Task: estimate the r2SCAN with the RPA's correction result for a neutral Cd vacancy (V_Cd) in chalcopyrite CdSiAs2 (I-42d, no. 122).
Answer: RPA-corrected vacancy formation energy of the least electronegative element 2.42 eV

Q: What does r2SCAN with the RPA's correction give for a neutral Mg vacancy (V_Mg) in chalcopyrite MgGeAs2?
A: The RPA-corrected vacancy formation energy of the least electronegative element is 3.64 eV.